First-principles data

According to GGA-PBEsol, cubic MoNiSr2O6 (at p = 4.5 GPa) has a magnetic moment per atom of 0.2 μB/atom.

At the GGA-PBEsol level, diamond (C) ([110] axis strained by -1.5%, remaining dimensions unchanged) shows a minimum optical phonon frequency ω_min at the Γ point (imaginary modes negative) of 1308 cm^-1, a mean electronic dielectric constant ε∞ of 5.855 and a n_avg (long-wavelength limit, mean over directions) of 2.420. Experimentally, unstrained C (diamond, Fd-3m) has an electronic permittivity of 5.66 (square of refractive index) and a refractive index of 2.4 (visible).